Computed values

At the TASK level, Ag2AuAsSe4 [I-4] shows a mean density of states in a window of roughly ±0.2 eV centred on EF of 0.048 states/eV per atom. At the HSE06 level, hexagonal SZn [P6₃mc, no. 186] (P = 5 GPa) shows a theoretical band gap of 3.68 eV. In the lab, SZn (phase not stated) at ambient pressure shows a band gap of 3.68 eV (300 K). At the r²SCAN+SOC level, rhombohedral ordered Mg₀.₄Hg₀.₆S₀.₈Se₀.₂ [R3m, no. 160] shows an electron effective mass of 0.09 m₀. At the evGW0@PBEsol level, rhombohedral AlAsSeZn [R3m, no. 160] (-1.5% (0001) biaxial strain, out-of-plane dimension fixed) shows a theoretical band gap of 2.65 eV. At the SevenNet-l3i5+D3(BJ) (machine-learned potential) level, Hf3Te2SeH3I3 [Cm] shows a compression modulus of 65 GPa. According to r2SCAN, tetragonal ordered In₀.₂Al₀.₈P [I-4, no. 82] has an atomic volume of 21.5 A^3/atom. At the r2SCAN level, tetragonal K₂Se₄TaTl [I-42m, no. 121] (under biaxial strain of -2.4% in the (001) plane) shows an atomic volume of 30.9 A^3/atom. According to r2SCAN, monoclinic BrClH₂O₂PbSr [Cm, no. 8] (+2% uniaxial strain parallel to [100]) has an atomic volume of 18.9 A^3/atom. At the r2SCAN level, tetragonal Cu₂NiPt [P4/mmm, no. 123] shows a lowest optical phonon frequency at Γ (imaginary shown as negative) of 137.4 cm-1. According to HSE06, monoclinic Mg₃N₄SnSr [Cm, no. 8] has a theoretical band gap of 2.10 eV. According to PBEsol, Ca2HfZrSb4 [P2/m] (remark: without LO-TO splitting) has a highest-frequency Γ mode without LO–TO splitting of 205 cm-1. At the PBEsol level, orthorhombic CuIr₂Y₂ [Immm, no. 71] shows a mean density of states in a window of roughly ±0.2 eV centred on EF of 0.609 states/eV per atom. At the HISS level, trigonal BiIn₄ [P-3m1, no. 164] shows a theoretical band gap of 0.00 eV. According to PBEsol, Rb2ZrCl4Br2 [I4/m] has a formation energy from the elements of -1.95 eV atom⁻¹. At the vdW-DF-cx level, K4TeSe [P4/mmm] shows a compression modulus of 17 GPa. At the r2SCAN level, hexagonal CW (+2.4% uniaxial strain parallel to [0001]) shows a strain averaged over the two transverse directions of -0.401 %.